{"compound": "V8Ni", "space_group": "I4/mmm", "method": "MEAM (force field)", "elastic constant C44 [GPa]": 68.12, "Poisson's ratio (Hill average)": 0.333, "longitudinal speed of sound in a polycrystal [km/s]": 6.278, "transverse speed of sound in a polycrystal [km/s]": 3.139, "elastic Debye temperature [K]": 442.7}
{"compound": "BaSr3S4", "space_group": "P4/mmm", "method": "PET-MAD-S 1.6+D3(BJ) (machine-learned potential)", "elastic constant C44 [GPa]": 25.53, "Poisson's ratio (Hill average)": 0.235, "longitudinal speed of sound in a polycrystal [km/s]": 5.041, "transverse speed of sound in a polycrystal [km/s]": 2.967, "elastic Debye temperature [K]": 319.9}
{"compound": "MgPb3S4", "space_group": "R-3m", "method": "PET-MAD-S 1.6 (machine-learned potential)", "elastic constant C44 [GPa]": 41.43, "Poisson's ratio (Hill average)": 0.291, "longitudinal speed of sound in a polycrystal [km/s]": 3.881, "transverse speed of sound in a polycrystal [km/s]": 2.107, "elastic Debye temperature [K]": 241.2}
{"compound": "MgBeSi2P4", "space_group": "I-4", "method": "PET-OMAD-S (machine-learned potential)", "elastic constant C44 [GPa]": 56.43, "highest zone-centre vibration of the computed cell [cm⁻¹]": 534.4, "Poisson's ratio (Hill average)": 0.279, "longitudinal speed of sound in a polycrystal [km/s]": 7.731, "transverse speed of sound in a polycrystal [km/s]": 4.277, "elastic Debye temperature [K]": 535.7}
{"compound": "YRhSb", "space_group": "F-43m", "method": "N12", "elastic constant C44 [GPa]": 36.33, "Poisson's ratio (Hill average)": 0.322, "longitudinal speed of sound in a polycrystal [km/s]": 4.599, "transverse speed of sound in a polycrystal [km/s]": 2.358, "elastic Debye temperature [K]": 279.2}
{"compound": "Pd8Sn", "space_group": "I4/mmm", "method": "SevenNet-l3i5 (machine-learned potential)", "elastic constant C44 [GPa]": 61.66, "Poisson's ratio (Hill average)": 0.376, "longitudinal speed of sound in a polycrystal [km/s]": 4.375, "transverse speed of sound in a polycrystal [km/s]": 1.948, "elastic Debye temperature [K]": 259.6}
{"compound": "CaMgAg5", "space_group": "I-4m2", "method": "PET-OMat-S (machine-learned potential)", "elastic constant C44 [GPa]": 12.45, "Poisson's ratio (Hill average)": 0.371, "longitudinal speed of sound in a polycrystal [km/s]": 3.506, "transverse speed of sound in a polycrystal [km/s]": 1.589, "elastic Debye temperature [K]": 195.2}
{"compound": "InGa4AlAs5N", "space_group": "P3", "method": "PET-MAD-S 1.6 (machine-learned potential)", "elastic constant C44 [GPa]": 35.64, "highest zone-centre vibration of the computed cell [cm⁻¹]": 601.3, "energy of mixing from InGa4AlN6 and InGa4AlAs6 in the P3 structure [meV/atom]": 102.1, "Poisson's ratio (Hill average)": 0.258, "Vickers hardness (empirical estimate) [GPa]": 6.434, "longitudinal speed of sound in a polycrystal [km/s]": 4.967}
{"compound": "MgTlO6I", "space_group": "P312", "method": "SevenNet-0 (machine-learned potential)", "elastic constant C44 [GPa]": 36.10, "Poisson's ratio (Hill average)": 0.311, "longitudinal speed of sound in a polycrystal [km/s]": 4.814, "transverse speed of sound in a polycrystal [km/s]": 2.523, "elastic Debye temperature [K]": 360.6}
{"compound": "Hf3TaMn4", "space_group": "P4/mmm", "method": "PET-OMat-S (machine-learned potential)", "elastic constant C44 [GPa]": 46.60, "Poisson's ratio (Hill average)": 0.328, "longitudinal speed of sound in a polycrystal [km/s]": 4.318, "transverse speed of sound in a polycrystal [km/s]": 2.184, "elastic Debye temperature [K]": 292.7}
{"compound": "SrCa2NSb", "space_group": "P4/mmm", "method": "DFT (PBEsol)", "elastic constant C44 [GPa]": 42.22, "Poisson's ratio (Hill average)": 0.174, "longitudinal speed of sound in a polycrystal [km/s]": 5.370, "transverse speed of sound in a polycrystal [km/s]": 3.374, "elastic Debye temperature [K]": 384.3}
{"compound": "ordered Mg0.8Zn0.2Se", "space_group": "I-4m2", "method": "PET-OMat-S (machine-learned potential)", "elastic constant C44 [GPa]": 23.04, "Poisson's ratio (Hill average)": 0.335, "longitudinal speed of sound in a polycrystal [km/s]": 4.422, "transverse speed of sound in a polycrystal [km/s]": 2.200, "elastic Debye temperature [K]": 247.2}
{"compound": "ZrTa2Fe3", "space_group": "P4/mmm", "method": "SevenNet-l3i5 (machine-learned potential)", "elastic constant C44 [GPa]": 15.80, "Poisson's ratio (Hill average)": 0.425, "longitudinal speed of sound in a polycrystal [km/s]": 4.322, "transverse speed of sound in a polycrystal [km/s]": 1.561, "elastic Debye temperature [K]": 214.4}
{"compound": "V5RuFe4", "space_group": "P4/mmm", "method": "MACE-MPA-0 (machine-learned potential)", "elastic constant C44 [GPa]": 73.30, "Poisson's ratio (Hill average)": 0.390, "longitudinal speed of sound in a polycrystal [km/s]": 5.505, "transverse speed of sound in a polycrystal [km/s]": 2.340, "elastic Debye temperature [K]": 341.3}
{"compound": "BaNiO2", "space_group": "P3_121", "method": "DFT (PBEsol)", "elastic constant C44 [GPa]": 40.12, "highest zone-centre vibration of the computed cell [cm⁻¹]": 550.7, "largest spin moment on one atom [μB]": 1.379, "Poisson's ratio (Hill average)": 0.353, "longitudinal speed of sound in a polycrystal [km/s]": 4.846, "transverse speed of sound in a polycrystal [km/s]": 2.309}
{"compound": "Ti4AlSiN2", "space_group": "P-6m2", "method": "PET-MAD-S 1.6 (machine-learned potential)", "elastic constant C44 [GPa]": 146.6, "Poisson's ratio (Hill average)": 0.201, "longitudinal speed of sound in a polycrystal [km/s]": 8.299, "transverse speed of sound in a polycrystal [km/s]": 5.077, "elastic Debye temperature [K]": 713.9}
{"compound": "YCo2Ga2", "space_group": "P4/nmm", "method": "MACE-MPA-0 (machine-learned potential)", "elastic constant C44 [GPa]": 28.52, "Poisson's ratio (Hill average)": 0.374, "longitudinal speed of sound in a polycrystal [km/s]": 4.432, "transverse speed of sound in a polycrystal [km/s]": 1.990, "elastic Debye temperature [K]": 264.4}
{"compound": "BePbSb2", "space_group": "I-42d", "method": "PET-OMAD-S (machine-learned potential)", "elastic constant C44 [GPa]": 28.13, "highest zone-centre vibration of the computed cell [cm⁻¹]": 494.1, "Poisson's ratio (Hill average)": 0.303, "longitudinal speed of sound in a polycrystal [km/s]": 3.340, "transverse speed of sound in a polycrystal [km/s]": 1.775, "elastic Debye temperature [K]": 193.2}
{"compound": "Hf2TiO6", "space_group": "P4_2/mnm", "method": "MACE-MPA-0 (machine-learned potential)", "elastic constant C44 [GPa]": 102.1, "Poisson's ratio (Hill average)": 0.292}
{"compound": "Mn2Fe2Co", "space_group": "R3m", "method": "SevenNet-l3i5 (machine-learned potential)", "elastic constant C44 [GPa]": 86.50, "Poisson's ratio (Hill average)": 0.348, "longitudinal speed of sound in a polycrystal [km/s]": 7.137, "transverse speed of sound in a polycrystal [km/s]": 3.445, "elastic Debye temperature [K]": 521.6}
{"compound": "TaNb4Ti2C7", "space_group": "R-3m", "method": "MACE-MPA-0 (machine-learned potential)", "elastic constant C44 [GPa]": 217.5, "Poisson's ratio (Hill average)": 0.248}
{"compound": "Ca4Ga2Al", "space_group": "R-3m", "method": "MACE-MPA-0 (machine-learned potential)", "elastic constant C44 [GPa]": 20.40, "Poisson's ratio (Hill average)": 0.219, "longitudinal speed of sound in a polycrystal [km/s]": 4.409, "transverse speed of sound in a polycrystal [km/s]": 2.646, "elastic Debye temperature [K]": 286.9}
{"compound": "MgNbOsGa", "space_group": "F-43m", "method": "DFT (PBEsol)", "elastic constant C44 [GPa]": 115.2, "Poisson's ratio (Hill average)": 0.342, "longitudinal speed of sound in a polycrystal [km/s]": 5.111, "transverse speed of sound in a polycrystal [km/s]": 2.507, "elastic Debye temperature [K]": 338.2}
{"compound": "Ag4Co3IrTe8", "space_group": "R-3m", "method": "MACE-MPA-0 (machine-learned potential)", "elastic constant C44 [GPa]": 8.80, "highest zone-centre vibration of the computed cell [cm⁻¹]": 245.8, "Poisson's ratio (Hill average)": 0.356}
{"compound": "TiNbMnRu", "space_group": "P4mm", "method": "PET-OMat-S (machine-learned potential)", "elastic constant C44 [GPa]": 68.53, "Poisson's ratio (Hill average)": 0.306, "longitudinal speed of sound in a polycrystal [km/s]": 6.191, "transverse speed of sound in a polycrystal [km/s]": 3.274, "elastic Debye temperature [K]": 445.8}
{"compound": "Ta3Mo2Rh", "space_group": "P4/mmm", "method": "MACE-MPA-0 (machine-learned potential)", "elastic constant C44 [GPa]": 75.13, "Poisson's ratio (Hill average)": 0.338, "longitudinal speed of sound in a polycrystal [km/s]": 5.183, "transverse speed of sound in a polycrystal [km/s]": 2.567, "elastic Debye temperature [K]": 335.8}
{"compound": "Nb4V2C3", "space_group": "P31m", "method": "MACE-MPA-0 (machine-learned potential)", "elastic constant C44 [GPa]": 51.50, "Poisson's ratio (Hill average)": 0.359, "longitudinal speed of sound in a polycrystal [km/s]": 6.763, "transverse speed of sound in a polycrystal [km/s]": 3.171, "elastic Debye temperature [K]": 451.2}
{"compound": "IrCo2Ni", "space_group": "P-6m2", "method": "PET-OMat-S (machine-learned potential)", "elastic constant C44 [GPa]": 85.03, "Poisson's ratio (Hill average)": 0.281, "longitudinal speed of sound in a polycrystal [km/s]": 5.198, "transverse speed of sound in a polycrystal [km/s]": 2.869, "elastic Debye temperature [K]": 414.8}
{"compound": "CoPt4", "space_group": "I4/m", "method": "PET-OMat-S (machine-learned potential)", "elastic constant C44 [GPa]": 91.81, "Poisson's ratio (Hill average)": 0.354, "longitudinal speed of sound in a polycrystal [km/s]": 4.069, "transverse speed of sound in a polycrystal [km/s]": 1.933, "elastic Debye temperature [K]": 263.4}
{"compound": "CaY2Cu6", "space_group": "P6/mmm", "method": "PET-MAD-S 1.6 (machine-learned potential)", "elastic constant C44 [GPa]": 28.62, "Poisson's ratio (Hill average)": 0.350, "longitudinal speed of sound in a polycrystal [km/s]": 4.286, "transverse speed of sound in a polycrystal [km/s]": 2.061, "elastic Debye temperature [K]": 260.7}
{"compound": "Zr2Pt2SnSi", "space_group": "R3m", "method": "HSE06 hybrid DFT", "elastic constant C44 [GPa]": 68.53, "Poisson's ratio (Hill average)": 0.298, "longitudinal speed of sound in a polycrystal [km/s]": 5.097, "transverse speed of sound in a polycrystal [km/s]": 2.734, "elastic Debye temperature [K]": 334.2}
{"compound": "FrRuF6", "space_group": "R-3m", "method": "DFT (PBEsol)", "elastic constant C44 [GPa]": 2.67, "largest spin moment on one atom [μB]": 1.723, "Poisson's ratio (Hill average)": 0.320, "longitudinal speed of sound in a polycrystal [km/s]": 2.025, "transverse speed of sound in a polycrystal [km/s]": 1.043, "elastic Debye temperature [K]": 129.3}